Within RPBE//rev-vdW-DF2, Ni(C₂H₅)Cl(ads) → Ni(C₂H₄)Cl(ads) + H(ads) on Al-terminated NiAl(100) (remark: the barrier may be too low, as DFT didn't follow the whole path) is found to have an activation barrier from the adsorbed reactant of 0.41 eV.

A Zn atom (bonded to 4 O; 2.78 Å from the defect) at an O vacancy with one H 2.5 Å away (charge -1; as H on metal; the missing O was bonded to 2 In and 2 Zn; the metals nearest to the vacant site are In at 1.6 Å, In at 1.9 Å, In at 2.5 Å, Zn at 2.5 Å and Zn at 2.8 Å) in non-crystalline In–Ga–Zn oxide with [In]:[Ga]:[Zn] = 5:1:6 was studied in LAK on r²SCAN geometries (remark: such values missed their lab check; a learned potential made the glass; it may ionize in a larger cell; metals trap two of the electrons, and in HSE06 such forms are almost never as stable as charge +1; includes a lasting rearrangement of the glass), where its quadrupole coupling C_Q of ⁶⁷Zn equals 29.8 MHz.

The band of the Si-O stretch of OH bonded to Si (mixed with the bend of OH bonded to Si; motion of the slab's own bonds; 5 modes per cell) at the reacting site before the step O-SiMe3* + MoO2Cl2 → O-MoO2Cl* + SiMe3Cl (earlier: SiMe3(NMe2) binds at O-H and loses NMe2 as HNMe2) on OH-terminated α-cristobalite SiO₂(101) with 4.9 single Si-OH groups per nm² (1.6 nm² cell) was studied in GGA-PBEsol (remark: not checked against measurements; rough, from few k-points), where its infrared intensity (per cell, summed over both in-plane directions) equals 490 km/mol.

Within ωB97M-V/SMD//B3LYP-D4, the GaF₂(H₂O)–NHGa(OH)₂(H₂O) molecule in water (before any attack on the bond shown by the dash) is found to have a Ga-N Wiberg bond order (bond to the leaving group) of 0.55, an intrinsic atomic orbital charge on the central Ga of 1.48 e, an intrinsic atomic orbital charge on the leaving N of -0.96 e, a HOMO energy of -11.014 eV and a LUMO energy (may be a diffuse state) of 0.286 eV.